Computed values

Formula & Symmetry & Case & Functional & Remark & Result \\
\hline
the reaction chain-C6* → 2 CCC* on Ir(111) & - & chain-C6: a chain of bare carbon atoms & r²SCAN+rVV10//rev-vdW-DF2 & not checked against measurements & ΔE of reaction with adsorbates at infinite separation 0.55 eV \\
HfO2/N-incorporated SiO2 on (001) silicon & - & O atom (bonded to 2 Si at 1.66 to 1.68 Å and 1 Hf at 2.71 Å; 2.3 Å into the amorphous SiO2 from the SiO2/HfO2 interface nearest the channel's upper face) in a stack & r²SCAN ΔSCF on HSE06 geometries & atoms' shifts narrowly missed their lab check; one small model of the interface & shift in oxygen 1s binding energy from the average for atoms inside the amorphous SiO2 layer atop the channel 0.19 eV \\
ferroelectric orthorhombic hafnium oxide & - & oxygen divacancy, charge +1, spin 1/2, on the O site with 3 Hf at a mean 2.10 Å and the O site with 4 Hf at a mean 2.18 Å, about C1 symmetry, nucleus: O with 3 Hf at 2.05 to 2.16 Å, 2.11 Å from the atom with the most spin & HSE06 hybrid DFT & the electron may be partly the host's own & isotropic hyperfine interaction with the oxygen-17 nucleus -10.9 MHz; ¹⁷O anisotropic hfi parameter (A∥ − a)/2 -3.02 MHz; eQV_zz/h at the ¹⁷O nucleus 0.97 MHz; η 0.71; Voronoi atomic spin population ρ 0.042 electrons; local s-channel spin population (PAW-sphere projection) 0.001 electrons \\
AlHMe2 adsorbed on bare Si(100), with buckled dimers (p(2×2)) & - & intact molecule, surface coverage 0.85 nm^-2 & r²SCAN+rVV10 & this method missed its lab check; counts from the monomer, though the vapour can be largely dimers; at best metastable, as a reacted form is lower in r2SCAN+rVV10 & electronic adsorption energy ΔE_ads, exothermic negative -1.52 eV \\
[CrCl(OH)(H2O)4]+ in water & - & octahedral, S = 3/2 & ωB97M-V/SMD//B3LYP-D4 with no outer waters & - & Cr IAO atomic charge 1.47 e; IAO partial charge on coordinated Cl -0.61 e; net charge of the coordinated OH group in the intrinsic atomic orbital basis -0.55 e; average IAO charge per water ligand 0.17 e; most positive IAO partial charge among the hydrogen atoms 0.445 e; Cr spin population 2.91 \\
elementary step COOH* + * → COH* + O* on Rh(111) & - & - & optB88-vdW//rev-vdW-DF2 & not checked against measurements & ΔE of reaction with adsorbates at infinite separation -0.04 eV \\
gaseous WCl5(NH2) & - & name: amidopentachlorotungsten & B2GP-PLYP-D3(BJ)//ωB97X-D3(BJ) & not checked against measurements & vertical IE 10.34 eV; adiabatic IE 9.39 eV; EA (adiabatic) 3.61 eV; anion vertical electron detachment energy (VEDE) 3.74 eV \\
wurtzite ZnO & P63mc & In on Zn's site, charge +1 & HSE06 (partly with r²SCAN force constants) + T-matrix & not checked against measurements; the defect's scattering is probably a little low; a weak resonance can come from the cell's size & resonance frequency for phonon scattering 2.5 THz \\
alpha-quartz silica & - & Al-for-Si substitution complexed with Li at an interstitial site, charge state 0, C2 symmetry & RPBE at r²SCAN's lattice & - & mean Al–O distance (defect Al to 4 O neighbours) 1.751 angstrom \\
2H-MoSe2 (P63/mmc) doped on the Se site to As/(As + Se) = 6.25% (2.0×10²¹ cm⁻³) & - & layered bulk crystal, periodic neutral dopants, pristine r2SCAN+rVV10 cell, no SOC & r²SCAN on r²SCAN+rVV10 geometries & the same calculation in HSE06 missed its lab check; the sampled k-points may miss some valleys & hole optical mass 1.16 m0; unscreened plasma frequency 1.55 eV \\
C at the Mo Σ3 (111) symmetric tilt GB with [1-10] tilt axis (bcc) & - & 0.69 nm² per solute atom & RPBE & the same calculation in r2SCAN missed its lab check & min E_seg vs. interstitial solute in bulk Mo (E_seg < 0: segregation favored) -2.22 eV \\
amorphous In-Ga oxide (In:Ga = 1:5) & - & O atom (neighbours Ga at 1.85 Å (which has 4 O), Ga at 2.16 Å (5 O), In at 2.18 Å (4 O), Ga at 2.33 Å (6 O); 2.43 Å from the defect) at an O vacancy holding one H (charge 0; as H on metal; the missing O was bonded to 3 Ga; nearest metals Ga at 1.8 Å, Ga at 2.1 Å, Ga at 2.3 Å, Ga at 3.2 Å and Ga at 3.3 Å) & r2SCAN meta-GGA & a learned potential made the glass; it may ionize in a larger cell; this form is never the stable one in HSE06 & l = 0 component of the spin population in the atom's PAW augmentation sphere 0.008 electrons; p spin population ρp inside the atom's PAW sphere 0.073 electrons \\
bare Cu(111) & - & (cyclopentadienyl)tris(dimethylamido)hafnium adsorbed on a full inhibitor layer of 3-hexyne (bound by hexyne → C6H9* + ½ H2; 2.7 per nm²), 1.48 nm² cell & transition-state theory on rev-vdW-DF2//r²SCAN+rVV10 & not checked against measurements; the inhibitors move aside, over an unknown barrier; with estimated vibrations & log10 k_des (k_des in s⁻¹) for desorption of the intact molecule at 150 °C 11.8 \\
gas-phase reaction Cu(iPr-amd)2 → Cu(iPr-amd) + iPr-amd & - & iPr-amd: N,N'-diisopropylacetamidinato & a collision-limit estimate on r²SCAN-D4//PBE0-D3(BJ) & not checked against measurements & log10 k∞ (s⁻¹), upper bound, 200 °C -10.2; log10 k∞ (s⁻¹), upper bound, 300 °C -4.7; log10 k∞ (s⁻¹), upper bound, 400 °C -0.8 \\
W (tungsten) & - & migration of the O interstitial, path: the lowest for long-range travel & DFT (PBEsol) & - & migration barrier Em 0.19 eV \\
amorphous InGaZnO4 & - & O atom (bonded to 1 In and 3 Zn; 3.12 Å from the defect) at an O vacancy (charge +2; the missing O was bonded to 1 Ga and 3 Zn; nearest metals Zn at 2.1 Å, Zn at 2.6 Å, Zn at 2.7 Å, Ga at 2.9 Å and In at 3.5 Å) & HSE06 on r²SCAN geometries & such values missed their lab check; a learned potential made the glass & ¹⁷O QCC (C_Q) -1.89 MHz \\
cleavage of adsorbed SiH2Cl into adsorbed SiH2 and one Cl adatom on the Si-terminated (021) face of TiSi2 in the C49 structure (lattice constants ordered a < c < b) & - & - & rev-vdW-DF2 & - & TS Si···Cl distance (bond cleavage) 2.75 angstrom; TS imaginary mode frequency with a frozen slab (absolute value) 45 cm^-1; net Bader charge on the adsorbate in the activated complex -0.68 e; ZPE(TS) − ZPE(reactant state) -0.04 eV \\
gas-phase dissociation SiCpMe⁺ → SiMe⁺ + Cp & - & - & ωB97M-V//ωB97X-D3(BJ) & not checked against measurements & dissociation energy at 0 K 2.73 eV \\
an O vacancy near the interface of amorphous Al2O3 on amorphous InGaZn4O7 & - & 2.1 Å into the amorphous Al2O3 from interface 2, at a site bonded to 3 Al & HSE06 hybrid DFT & one site in one model; a nearby site is lower; a lower state of another sort isn't counted; not converged with the cell's size; a lower structure may be missing; this method missed its lab check & disproportionation energy U_eff for 2 D^q → D^(q+1) + D^(q−1), q = +1 -1.39 eV \\
LaAl & Cmcm & a > b > c setting & r2SCAN meta-GGA & - & length of lattice vector a 9.472 angstrom; cell parameter along the b axis 7.789 angstrom; unit-cell edge length c 5.766 angstrom \\
amorphous Ga2O3 & - & O atom (of a hydroxyl; neighbours Ga at 1.92 Å (which has 4 O), Ga at 1.93 Å (5 O); H at 0.968 Å; 0.97 Å from the defect) at interstitial H (charge +1; as a hydroxyl; nearest metals Ga at 2.5 Å, Ga at 2.6 Å, Ga at 2.9 Å, Ga at 3.0 Å and Ga at 3.3 Å) & HSE06 ΔSCF on r²SCAN geometries & a learned potential made the glass; without the cell's charged background, about 0.2 eV higher per unit of positive charge & O 1s core-level binding energy shift relative to the O average in the defect-free film 1.94 eV \\
180-degree domain wall lying in the (100) plane of tetragonal KNbO3 & - & in-plane strain η1 = η2 = -1% (Voigt), polar axis along 3 & LDA on r²SCAN+rVV10 geometries & not checked against measurements & domain wall energy per unit area 17.6 mJ/m² \\
Al(C2H5)2* + CuCl* -> Al(C2H5)2Cl* + Cu* on Al-terminated θ-CuAl2 (001) & - & - & harmonic transition-state theory on rev-vdW-DF2 & this method missed its lab check on barriers; the surface itself rearranges & log10 of the site-normalized backward rate constant in s⁻¹ at unit coverages, 300 °C 5.8 \\
fluorinated monoclinic ZrO2(-111), with 18.0 F per nm² & - & reaction Zr(Me2amd)2* + 2 F* → Zr vacancy + ZrF2(Me2amd)2(g) (Me2amd = N,N'-dimethylacetamidinate) at a top Zr atom (originally bonded to already come out onto the surface, 6.4 Å from its site, and has 6 F), in a rebuilt form of the surface, 1.33 nm² cell & RPBE//r²SCAN+rVV10 & not checked against measurements; includes a rearrangement of the surface; the surface has many rebuilt forms, and lower ones may exist; the surface is metastable, as it has a lower form & E_des of the etch product 0.47 eV \\